DFT results

hexagonal TlHF$_{2}$ (P6$_{3}$/mmc, hexagonal) by r2SCAN → elastic stiffness constant C$_{13}$ 23.56 GPa, elastic stiffness constant C$_{33}$ 35.11 GPa, elastic stiffness constant C$_{44}$ 0.44 GPa, polycrystalline Poisson's ratio ν (Hill average) 0.470, speed of sound (longitudinal, polycrystalline) 2.284 km s⁻¹
rhombohedral Cu$_{3}$K$_{2}$RbP$_{2}$ (R-3m, rhombohedral) by r2SCAN → elastic stiffness constant C$_{13}$ 22.25 GPa, elastic stiffness constant C$_{33}$ 54.51 GPa, elastic stiffness constant C$_{44}$ 19.40 GPa, polycrystalline Poisson's ratio ν (Hill average) 0.283, speed of sound (longitudinal, polycrystalline) 3.681 km s⁻¹, transverse sound velocity v$_{t}$ of the polycrystalline aggregate 2.026 km s⁻¹
trigonal Al$_{4}$AgCo$_{3}$ (P3m1, trigonal) by r2SCAN+rVV10 → elastic stiffness constant C$_{13}$ 74.65 GPa, elastic stiffness constant C$_{33}$ 229.4 GPa, elastic stiffness constant C$_{44}$ 44.58 GPa, largest on-site spin moment 1.839 Bohr magnetons, polycrystalline Poisson's ratio ν (Hill average) 0.345, speed of sound (longitudinal, polycrystalline) 5.597 km s⁻¹
rhombohedral GaCu$_{2}$Ca (R-3m, rhombohedral), lattice parameters set to CaCu$_{2}$Al values by HSE06 → elastic stiffness constant C$_{13}$ 14.03 GPa, elastic stiffness constant C$_{33}$ 75.30 GPa, elastic stiffness constant C$_{44}$ 15.60 GPa, polycrystalline Poisson's ratio ν (Hill average) 0.259, speed of sound (longitudinal, polycrystalline) 4.327 km s⁻¹, transverse sound velocity v$_{t}$ of the polycrystalline aggregate 2.469 km s⁻¹
rhombohedral InCa$_{2}$SbO$_{6}$ (R3, rhombohedral) by r2SCAN → elastic stiffness constant C$_{13}$ 97.32 GPa, elastic stiffness constant C$_{33}$ 175.2 GPa, elastic stiffness constant C$_{44}$ 70.69 GPa, polycrystalline Poisson's ratio ν (Hill average) 0.299, speed of sound (longitudinal, polycrystalline) 6.698 km s⁻¹, transverse sound velocity v$_{t}$ of the polycrystalline aggregate 3.585 km s⁻¹
trigonal RuK$_{2}$F$_{6}$ (P-3m1, trigonal) by PBEsol → elastic stiffness constant C$_{13}$ 16.63 GPa, elastic stiffness constant C$_{33}$ 39.94 GPa, elastic stiffness constant C$_{44}$ 7.46 GPa, largest on-site spin moment 1.251 Bohr magnetons, polycrystalline Poisson's ratio ν (Hill average) 0.329, speed of sound (longitudinal, polycrystalline) 3.402 km s⁻¹
HgAt2 (I-42d) by HSE06 → elastic stiffness constant C$_{13}$ 5.07 GPa, elastic stiffness constant C$_{33}$ 10.67 GPa, elastic stiffness constant C$_{44}$ 5.59 GPa, polycrystalline Poisson's ratio ν (Hill average) 0.227, speed of sound (longitudinal, polycrystalline) 1.130 km s⁻¹, transverse sound velocity v$_{t}$ of the polycrystalline aggregate 0.672 km s⁻¹
trigonal Lu$_{2}$O (P-3m1, trigonal) by r2SCAN → elastic stiffness constant C$_{13}$ 66.02 GPa, elastic stiffness constant C$_{33}$ 169.4 GPa, elastic stiffness constant C$_{44}$ 54.36 GPa, polycrystalline Poisson's ratio ν (Hill average) 0.261, speed of sound (longitudinal, polycrystalline) 3.995 km s⁻¹, transverse sound velocity v$_{t}$ of the polycrystalline aggregate 2.272 km s⁻¹
rhombohedral ordered Cd$_{0.75}$Mg$_{0.25}$Se (R3m, rhombohedral) by PBEsol → elastic stiffness constant C$_{13}$ 35.69 GPa, elastic stiffness constant C$_{33}$ 79.28 GPa, elastic stiffness constant C$_{44}$ 13.22 GPa, polycrystalline Poisson's ratio ν (Hill average) 0.363, speed of sound (longitudinal, polycrystalline) 3.736 km s⁻¹, transverse sound velocity v$_{t}$ of the polycrystalline aggregate 1.732 km s⁻¹
hexagonal Eu$_{2}$Zn$_{2}$GeSn (P-6m2, hexagonal) by HSE12s (remark: doubtful: it relaxed to a cell whose proportions differ from the given one's by over 8%) → elastic stiffness constant C$_{13}$ 24.38 GPa, elastic stiffness constant C$_{33}$ 47.04 GPa, elastic stiffness constant C$_{44}$ 33.88 GPa, largest on-site spin moment 7.015 Bohr magnetons, polycrystalline Poisson's ratio ν (Hill average) 0.189, speed of sound (longitudinal, polycrystalline) 3.661 km s⁻¹
trigonal SnAuSb (P3m1, trigonal) by PBEsol → elastic stiffness constant C$_{13}$ 59.87 GPa, elastic stiffness constant C$_{33}$ 92.31 GPa, elastic stiffness constant C$_{44}$ 37.27 GPa, polycrystalline Poisson's ratio ν (Hill average) 0.372, speed of sound (longitudinal, polycrystalline) 3.011 km s⁻¹, transverse sound velocity v$_{t}$ of the polycrystalline aggregate 1.360 km s⁻¹
BaVMnP2 (I-4m2) by r2SCAN (remark: doubtful: the cells may be in different spin or electronic states, so their differences needn't come from the stated change) → elastic stiffness constant C$_{13}$ 40.48 GPa, elastic stiffness constant C$_{33}$ 105.2 GPa, elastic stiffness constant C$_{44}$ 33.18 GPa, largest on-site spin moment 3.297 Bohr magnetons, orbital magnetic moment μ$_{L}$ of the most magnetic species 0.021 Bohr magnetons
Ga2TeSe (P3m1) by BEEF-vdW → elastic stiffness constant C$_{13}$ 3.59 GPa, elastic stiffness constant C$_{33}$ 10.76 GPa, elastic stiffness constant C$_{44}$ 4.33 GPa, polycrystalline Poisson's ratio ν (Hill average) 0.204
Ti3Co4 (I4/mmm) by PBEsol → elastic stiffness constant C$_{13}$ 128.6 GPa, elastic stiffness constant C$_{33}$ 248.8 GPa, elastic stiffness constant C$_{44}$ 78.51 GPa, largest on-site spin moment 1.261 Bohr magnetons, polycrystalline Poisson's ratio ν (Hill average) 0.326, speed of sound (longitudinal, polycrystalline) 6.017 km s⁻¹
CdPbTe2 (P4/mmm) by PBEsol → elastic stiffness constant C$_{13}$ 16.16 GPa, elastic stiffness constant C$_{33}$ 114.4 GPa, elastic stiffness constant C$_{44}$ 13.66 GPa, polycrystalline Poisson's ratio ν (Hill average) 0.297, speed of sound (longitudinal, polycrystalline) 3.168 km s⁻¹, transverse sound velocity v$_{t}$ of the polycrystalline aggregate 1.704 km s⁻¹
tetragonal Bi$_{2}$ScO$_{4}$Cl (P4/mmm, tetragonal) by PBEsol → elastic stiffness constant C$_{13}$ 34.24 GPa, elastic stiffness constant C$_{33}$ 95.09 GPa, elastic stiffness constant C$_{44}$ 25.38 GPa, polycrystalline Poisson's ratio ν (Hill average) 0.277, speed of sound (longitudinal, polycrystalline) 4.302 km s⁻¹, transverse sound velocity v$_{t}$ of the polycrystalline aggregate 2.388 km s⁻¹